## rhombohedral Br6HoRbTl2 (R3)
HSE results
remark: 4f levels left out
calculated smallest direct gap: 4.98 eV

## orthorhombic Ag2Au (Immm)
r²SCAN results
average atomic basin volume of silver from Bader analysis: 16.3 Å³
average atomic basin volume of gold from Bader analysis: 19.4 Å³